Calculated properties

| compound | symmetry | system | theory | result | observed |
|---|---|---|---|---|---|
| KTaO3 | Pm-3m | - | derived from perturbation theory for the dielectric response (r2SCAN) | maximum principal refractive index n_max 2.21; maximum principal value of the tantalum Born effective charge tensor 8.54 e | - |
| Y2Se2S | Immm | - | r2SCAN+rVV10, with polar phonons by Feynman's polaron | electron large-polaron effective mass 0.552 m₀; Fröhlich polaron mass for holes 0.572 m₀ | - |
| ordered Cd0.5Zn0.5Te | P-4m2 | temperature: 300, bands: hse06, carriers: electrons, doping: 19 | AMSET (r2SCAN's bands fitted to HSE06's, with spin-orbit coupling) | n-type Seebeck coefficient S (10¹⁹ cm⁻³, 300 K, AMSET) -83 μV/K; n-type PF_max at 300 K calculated with AMSET 7.0 μW/(cm K²); peak n-type ZT at 300 K with an assumed lattice thermal conductivity 0.17 | - |
| Zn4In2O7 | P63/mmc | - | DFT-r2SCAN | electron density-of-states effective mass 0.21 m₀; effective electron mass mn* in the direction of lowest mass 0.22 m₀; effective electron mass mn* in the direction of largest mass 0.22 m₀; splitting between the lowest and next conduction bands at the conduction band minimum 0.38 eV; hole DOS mass 5.55 m₀; minimum eigenvalue of the hole effective-mass tensor 2.49 m₀ | - |
| SrGa2As2O7 | R32 | - | r2SCAN, averaged at 300 K | direction-averaged hole mass 4.54 m₀ | - |
| Ca3Ag3Sb2P | P-62m | - | DFT-r2SCAN | mass per unit volume 5.68 g/cm3; energy relative to competing phases 33 meV/atom; E_coh per atom 3.39 eV/atom; electronic density of states at the Fermi level N(EF) 0.00 per eV per atom | - |
| LuPdAs | P-62m | - | DFT-r2SCAN | −ε′/ε″ (633 nm) 0.00; 633 nm reflectivity 48 %; light transmittance τv of a layer of thickness 10 nm under daylight illumination 28 % | - |
| fergusonite YNbO4 | C2/c | - | DFT-r2SCAN | conduction-band effective mass 1.70 m₀ | - |
| Na2TiO3 | C2/m | - | DFT-r2SCAN | mass per unit volume 3.53 g/cm3; E_coh per atom 5.21 eV/atom | Na2TiO3 (phase not stated): density 3.19 g/cm³ |
| HgSn7 | P6/mmm | - | DFT-r2SCAN | ΔHf 0.14 eV/atom | - |
| CsKAsP2 | Fmmm | - | DFT-r2SCAN | net spin moment 0.00 μB per atom | - |
| CsK2 | P63/mmc | - | DFT-r2SCAN | lowest principal value of ρe-ph at 300 K from the r2SCAN functional 9.01 μΩ-cm; resistivity ratio of the least conductive to the most conductive direction at the r2SCAN level 1.48; r2SCAN electron-phonon resistivity at 77 K in the Ziman approximation 2.46 μΩ-cm; r2SCAN relative temperature coefficient of the electron-phonon resistivity, d(ln ρ)/dT, at 300 K 0.336 % per K; Drude momentum relaxation time at T = 300 K calculated with r²SCAN 39.0 fs; r2SCAN plasma frequency 3.52 eV | - |
| Ti3Mo2Si3C | P63/mcm | - | DFT-r2SCAN | mass per unit volume 5.88 g/cm3; energy relative to competing phases -30 meV/atom; E_coh per atom 5.98 eV/atom; electronic density of states at the Fermi level N(EF) 0.50 per eV per atom | - |
| CdSiAs2 | P-4m2 | - | r2SCAN+rVV10 | mass per unit volume 5.08 g/cm3; energy relative to competing phases 98 meV/atom; E_coh per atom 3.16 eV/atom | CdSiAs2 (chalcopyrite, I-42d): density 5.117 g/cm³ (X-ray) |
| B2 PdBe | Pm-3m | - | isotropic Eliashberg theory in PBEsol | isotropic Eliashberg Tc 0.7 K | - |
| LuNiIrB | P3212 | - | DFT-PBE | degree of current spin polarization (negative when minority-spin dominated) 0.0 % | - |